Simulation summary

| crystal | space group | system | functional | result |
|---|---|---|---|---|
| sulphur (S) | P3$_1$21 | +0.75% isotropic strain within the (0001) plane | HSE06@PBE | computed smallest direct gap 3.203 eV |
| Ga | Cmce | +2% uniaxial strain along [010], other dimensions held | DFT (LDA) | wavenumber of the lowest-lying optical phonon at the Brillouin zone centre (negative if imaginary) 59.25 cm⁻¹ |